{"formula": "amorphous Ga-Zn-O with Ga:Zn = 1:1", "case": "O atom (bonded to 3 Ga; 3.53 Å from the defect) at an O vacancy (charge +2; the missing O was bonded to 2 Ga and 1 Zn; nearest metals Ga at 2.7 Å, Ga at 3.2 Å, Ga at 3.3 Å, Zn at 3.4 Å and Ga at 3.5 Å)", "xc": "r2SCAN meta-GGA", "remark": "such values missed their lab check; a learned potential made the glass; includes a lasting rearrangement of the glass", "quadrupole coupling C_Q of ¹⁷O [MHz]": 5.23, "field-gradient asymmetry η": 0.32}
{"formula": "amorphous oxide with a metal composition of In:Ga:Zn = 1:4:1", "case": "O atom (bonded to 1 In and 3 Ga; 3.75 Å from the defect) at interstitial H (charge -1; as a hydroxyl; nearest metals Ga at 2.4 Å, Ga at 2.7 Å, In at 2.8 Å, In at 3.0 Å and Ga at 3.1 Å)", "xc": "LAK on r2SCAN geometries", "remark": "such values missed their lab check; a learned potential made the glass; metals trap two of the electrons, and in HSE06 such forms are almost never as stable as charge +1", "quadrupole coupling C_Q of ¹⁷O [MHz]": 3.38}
{"formula": "amorphous oxide with a metal composition of In:Ga:Zn = 1:3:6", "case": "O atom (neighbours Ga at 1.94 Å (which has 4 O), Zn at 2.00 Å (4 O), Zn at 2.05 Å (3 O), Zn at 2.10 Å (3 O); 2.64 Å from the defect) at interstitial H (charge -1; as H on metal; nearest metals Zn at 1.6 Å, Zn at 1.7 Å, Zn at 2.9 Å, Zn at 3.1 Å and Zn at 3.2 Å)", "xc": "r2SCAN meta-GGA", "remark": "such values missed their lab check; a learned potential made the glass; usually not the lowest form at this charge; includes a lasting rearrangement of the glass; the sign means little, as η is near 1", "quadrupole coupling C_Q of ¹⁷O [MHz]": -2.37, "field-gradient asymmetry η": 0.91}
{"formula": "amorphous Ga-Zn-O with Ga:Zn = 2:1", "case": "O atom (bonded to 1 Ga and 2 Zn; 2.83 Å from the defect) at an O vacancy (charge +2; the missing O was bonded to 2 Ga and 1 Zn; nearest metals Zn at 1.9 Å, Ga at 1.9 Å, Ga at 3.0 Å, Zn at 3.3 Å and Ga at 3.5 Å)", "xc": "HSE06 on r2SCAN geometries", "remark": "such values missed their lab check; a learned potential made the glass", "quadrupole coupling C_Q of ¹⁷O [MHz]": 5.64}
{"formula": "amorphous oxide with a metal composition of In:Ga:Zn = 2:1:3", "case": "O atom (bonded to 2 In and 2 Zn; to 3 In and 1 Zn without the defect; 3.51 Å from the defect) at interstitial H (charge -1; as a hydroxyl; nearest metals Zn at 2.5 Å, Zn at 2.6 Å, In at 2.8 Å, Ga at 3.0 Å and In at 3.2 Å)", "xc": "HSE06 on r2SCAN geometries", "remark": "such values missed their lab check; a learned potential made the glass; it may ionize in a larger cell; metals trap two of the electrons, and in HSE06 such forms are almost never as stable as charge +1; includes a lasting rearrangement of the glass", "quadrupole coupling C_Q of ¹⁷O [MHz]": -2.61}
{"formula": "amorphous oxide with a metal composition of In:Ga:Zn = 10:1:1", "case": "O atom (bonded to 4 In; 3.52 Å from the defect) at interstitial H (charge -1; as H on metal; nearest metals Zn at 1.8 Å, In at 1.9 Å, In at 2.9 Å, In at 3.3 Å and In at 3.4 Å)", "xc": "HSE06 on r2SCAN geometries", "remark": "such values missed their lab check; a learned potential made the glass; the structure isn't a minimum in HSE06; usually not the lowest form at this charge", "quadrupole coupling C_Q of ¹⁷O [MHz]": -2.76}
{"formula": "amorphous In-Ga-O with In:Ga = 1:5", "case": "O atom (bonded to 1 In and 3 Ga; to 3 Ga without the defect; 2.57 Å from the defect) at interstitial H (charge -1; as H on metal; nearest metals Ga at 1.7 Å, Ga at 1.8 Å, Ga at 2.7 Å, Ga at 3.2 Å and Ga at 3.2 Å)", "xc": "HSE06 on r2SCAN geometries", "remark": "such values missed their lab check; a learned potential made the glass; usually not the lowest form at this charge", "quadrupole coupling C_Q of ¹⁷O [MHz]": 2.06}
{"formula": "amorphous In-Zn-O with In:Zn = 2:1", "case": "O atom (bonded to 1 In and 3 Zn; 3.06 Å from the defect) at interstitial H (charge -1; as H on metal; nearest metals Zn at 1.6 Å, Zn at 1.8 Å, Zn at 2.9 Å, In at 2.9 Å and In at 3.1 Å)", "xc": "r2SCAN meta-GGA", "remark": "such values missed their lab check; a learned potential made the glass; usually not the lowest form at this charge; the sign means little, as η is near 1", "quadrupole coupling C_Q of ¹⁷O [MHz]": -2.46, "field-gradient asymmetry η": 0.95}
{"formula": "amorphous In-Ga-O with In:Ga = 3:1", "case": "O atom (bonded to 1 In and 2 Ga; 3.26 Å from the defect) at interstitial H (charge -1; as a hydroxyl; nearest metals In at 2.5 Å, In at 2.5 Å, In at 2.6 Å, In at 2.8 Å and In at 3.2 Å)", "xc": "r2SCAN meta-GGA", "remark": "such values missed their lab check; a learned potential made the glass; metals trap two of the electrons, and in HSE06 such forms are almost never as stable as charge +1; includes a lasting rearrangement of the glass", "quadrupole coupling C_Q of ¹⁷O [MHz]": 6.22, "field-gradient asymmetry η": 0.16}
{"formula": "amorphous In-Zn-O with In:Zn = 5:1", "case": "O atom (bonded to 2 In and 2 Zn; 2.94 Å from the defect) at an O vacancy (charge 0; the missing O was bonded to 3 In; nearest metals In at 1.5 Å, In at 1.9 Å, In at 2.7 Å, In at 2.8 Å and Zn at 2.9 Å)", "xc": "LAK on r2SCAN geometries", "remark": "such values missed their lab check; a learned potential made the glass", "quadrupole coupling C_Q of ¹⁷O [MHz]": -1.73}
{"formula": "amorphous In-Ga-Zn oxide (In:Ga:Zn = 2:3:1)", "case": "O atom (bonded to 1 In, 2 Ga and 1 Zn; 3.43 Å from the defect) at interstitial H (charge +1; as a hydroxyl; nearest metals Zn at 2.5 Å, Ga at 2.6 Å, In at 2.6 Å, In at 2.7 Å and In at 2.7 Å)", "xc": "LAK on r2SCAN geometries", "remark": "such values missed their lab check; a learned potential made the glass", "quadrupole coupling C_Q of ¹⁷O [MHz]": 2.58}
{"formula": "amorphous In-Ga-Zn oxide (In:Ga:Zn = 5:1:6)", "case": "O atom (bonded to 1 In and 3 Zn at 1.90 to 2.32 Å), defect-free, quenched sample 5", "xc": "r2SCAN meta-GGA", "remark": "such values missed their lab check; a learned potential made the glass", "quadrupole coupling C_Q of ¹⁷O [MHz]": -2.05, "field-gradient asymmetry η": 0.64}
{"formula": "amorphous In-Ga-O with In:Ga = 1:2", "case": "O atom (bonded to 2 In and 1 Ga; 2.51 Å from the defect) at interstitial H (charge +1; as a hydroxyl; nearest metals Ga at 2.3 Å, In at 2.6 Å, In at 2.6 Å, Ga at 2.7 Å and Ga at 2.7 Å)", "xc": "HSE06 on r2SCAN geometries", "remark": "such values missed their lab check; a learned potential made the glass", "quadrupole coupling C_Q of ¹⁷O [MHz]": 5.60}
{"formula": "amorphous In-Ga-Zn oxide (In:Ga:Zn = 1:1:4)", "case": "O atom (bonded to 2 In and 2 Zn; 3.67 Å from the defect) at an O vacancy with one H 3.6 Å away (charge -1; as H on metal; the missing O was bonded to 2 In and 2 Zn; the metals nearest to the vacant site are In at 1.8 Å, In at 2.1 Å, Zn at 2.3 Å, Zn at 2.4 Å and In at 3.5 Å)", "xc": "LAK on r2SCAN geometries", "remark": "such values missed their lab check; a learned potential made the glass; it may ionize in a larger cell; metals trap two of the electrons, and in HSE06 such forms are almost never as stable as charge +1", "quadrupole coupling C_Q of ¹⁷O [MHz]": 3.19}
{"formula": "amorphous oxide with a metal composition of In:Ga:Zn = 4:1:1", "case": "O atom (neighbours Zn at 1.96 Å (which has 5 O), In at 2.04 Å (5 O), In at 2.06 Å (6 O); 3.15 Å from the defect) at an O vacancy holding one H (charge -1; as H on metal; the missing O was bonded to 3 In; nearest metals In at 1.4 Å, In at 2.2 Å, In at 2.6 Å, In at 3.6 Å and Ga at 3.8 Å)", "xc": "LAK on r2SCAN geometries", "remark": "such values missed their lab check; a learned potential made the glass; metals trap two of the electrons, and in HSE06 such forms are almost never as stable as charge +1; includes a lasting rearrangement of the glass", "quadrupole coupling C_Q of ¹⁷O [MHz]": 5.04, "field-gradient asymmetry η": 0.28}
{"formula": "amorphous In-Zn-O with In:Zn = 1:2", "case": "O atom (of a hydroxyl; neighbours Zn at 1.96 Å (which has 4 O), Zn at 2.00 Å (5 O), In at 2.20 Å (6 O); H at 0.993 Å; 0.99 Å from the defect) at two interstitial H from a split H2 (charge 0; as one H on metal and a hydroxyl; the metals nearest to either H are Zn at 1.6 Å, Zn at 2.4 Å, Zn at 2.4 Å, Zn at 2.5 Å and In at 2.6 Å)", "xc": "r2SCAN meta-GGA", "remark": "such values missed their lab check; a learned potential made the glass", "quadrupole coupling C_Q of ¹⁷O [MHz]": -4.44, "field-gradient asymmetry η": 0.62}